Calculated properties

W3B2S9 (P-62m, hexagonal) was studied in HSE06+D3, where its computed least direct gap equals 1.27 eV, its computed band gap with spin-orbit coupling equals 1.04 eV, its density equals 6.04 g/cm³ and its energy above competing phases equals 43 meV/atom.

K2NiSnSe4 (I4/mcm, tetragonal) was studied in HSE06, where its computed least direct gap equals 2.34 eV and its computed band gap with spin-orbit coupling equals 2.27 eV.

MnO2 (Pnnm, orthorhombic) was studied in r2SCAN+U, where its computed least direct gap equals 1.90 eV. When MnO2 (pyrolusite, P42/mnm) is measured, the band gap is 0.25 eV.

Au2SiTe3 (Cc, monoclinic) was studied in HSE06, where its computed least direct gap equals 1.55 eV, its computed band gap with spin-orbit coupling equals 1.46 eV, its density equals 7.59 g/cm³ and its energy above competing phases equals 45 meV/atom.

BiCoTeO6 (P-31c) was studied in HSE06, where its computed least direct gap equals 3.36 eV.

Zn2SnSiAs4 (I-42m, tetragonal) was studied in HSE06+D3, where its computed least direct gap equals 0.93 eV, its density equals 5.34 g/cm³ and its energy above competing phases equals 15 meV/atom.

Ga12SbAs2P9 (Cm, monoclinic) was studied in HSE06, where its computed least direct gap equals 1.18 eV and its computed band gap with spin-orbit coupling equals 1.14 eV.

Within HSE06, CuNbMo2Se6 (P63/mcm) is found to have a computed least direct gap of 0.96 eV.

K2ZrO3 (Pnma, orthorhombic) was studied in HSE06, where its computed least direct gap equals 5.28 eV.

Ge(SO4)(SeO3) (P-3, trigonal) was studied in HSE06, where its computed least direct gap equals 4.93 eV and its computed band gap with spin-orbit coupling equals 4.85 eV.

Al5Si4C4N5 (P3m1, trigonal) was studied in HSE06, where its computed least direct gap equals 2.75 eV.

Within HSE06, CsMg2RhTa3O11(OH) (P-1) is found to have a computed least direct gap of 3.97 eV.